DFT results

At the DFT (r2SCAN) level, cubic Ca₄₈Ge₇MoO₆₄ (space group Fm3̄m) shows a density of 3.54 g/cm³, an energy above competing phases of 66 meV/atom and a cohesive energy of 5.58 eV/atom.
At the DFT (r2SCAN) level, orthorhombic Sr₂Rh₂Cu (space group Immm) shows a volume of 22.2 Å³/atom.
According to DFT (r2SCAN), the (01-11) surface of K2Cd3GeP4 (space group P-3m1) has a surface energy of 0.38 J/m2.
At the DFT (r2SCAN) level, monoclinic LaTaO₄ (space group C2/c) shows a formation energy of -3.52 eV/atom.
According to r²SCAN, against HSE06's band edges, Nᵢ in hexagonal InTa₇O₁₉ (space group P6̄c2) has a defect's donor level, below the conduction-band bottom of 1.02 eV, a defect's acceptor level, above the valence-band top of 2.62 eV and a defect's deepest level, from the nearer band edge of 1.56 eV.
At the G₀W₀@r²SCAN (with r²SCAN's spin-orbit coupling added) level, hexagonal KZnAs (space group P6₃/mmc) shows a calculated least direct gap by G0W0 with spin-orbit coupling of 1.27 eV and a calculated excess of the least direct gap over the band gap by G0W0 with spin-orbit coupling of 0.00 eV.
According to DFT (r2SCAN), tetragonal NdCo₂Ge₂ (space group I4/mmm) has a volume of 16.7 Å³/atom.
At the r²SCAN+rVV10 level, a (010) slab of monoclinic ordered Ga₀.₇₅Al₀.₂₅N (space group Pm) shows a surface energy of 2.39 J/m2.
According to DFT (r2SCAN), orthorhombic Rh₂In (space group Pnma) has a net magnetic moment of 0.00 μB/atom.
According to DFT (r2SCAN), a (010) slab of orthorhombic BaCu₂SnS₄ (space group I222) has a surface energy of 0.27 J/m2.
At the hybrid DFT (HSE06) level, Co2Si-type Sr₂Ge shows a calculated least direct gap of 0.81 eV.
According to r²SCAN with the RPA's correction, V_O[0] in monoclinic Ti₆O₇ (space group C2/m) has an energy of a vacancy of O with the RPA's correction of 5.73 eV.
According to RPBE, a (100) slab of cubic BiNiSe (space group P2₁3) has an adsorption energy of H by RPBE of 0.182 eV, an adsorption energy of CO by RPBE of -0.76 eV and an adsorption energy of H less that of CO by RPBE of 0.94 eV.
According to a search for hops corrected in HSE06 (with a learned potential, which alone relaxed some or all structures), ilmenite-type MgGeO₃ (ion: Cu, by: interstitial, directions: 1) has a migration barrier for interstitial Cu along the easiest path, by HSE06 of 0.919 eV.
At the revTPSS level, tetragonal Mg₂Pt₆B (space group P4/mmm) shows a volume of 14.6 Å³/atom.
According to DFT (r2SCAN), tetragonal ZnRu₄O₁₀ (space group P4₂/mnm) has a bulk modulus of 229 GPa.
According to r²SCAN+rVV10, rhombohedral Ga₃AlSbAs₃ (space group R3m) (without spin polarization) has a calculated least direct gap of 0.68 eV.
According to r²SCAN+rVV10, rhombohedral Pt₃Te₈ (space group R3̄) (remark: with most of the surface rearranged) has an elongation of the equilibrium shape of 1.17, a flatness of the equilibrium shape of 1, a share of the equilibrium shape on its main form of face of 37 %, a mean surface energy of the equilibrium shape of 0.498 J/m², a formation energy of a 5 nm particle of -0.167 eV per atom and a sphericity of the equilibrium shape of 0.95.
According to DFT (r2SCAN), Bᵢ in epsilon-Ni₃N has a binding energy of one added B atom of -0.14 eV, a volume that one added B atom takes up of 8.0 Å³ and a change of the cell's net moment with one B atom added of 0.00 μB.
At the DFT (r2SCAN) level, tetragonal TiPt₆Ga (space group P4/mmm) shows a formation energy of -0.73 eV/atom.
According to DFT (r2SCAN), a (001) slab of tetragonal TaP (space group I4₁md) (remark: on the Ta side of (001), with the saddle 1.02 eV below the gas) has a barrier to splitting gaseous NH3 in r2SCAN of 0.00 eV.
At the DFT (r2SCAN) level, orthorhombic YbBr₂ (space group Pbca) shows a bulk modulus of 31 GPa.
At the r²SCAN+rVV10 level, the (110) surface of Rb2PbO3 (space group Cmc21) shows an ionization energy of 3.50 eV.
At the DFT (r2SCAN) level, tetragonal Sc₂OsPb (space group P4/mmm) shows a calculated band gap of 0.00 eV.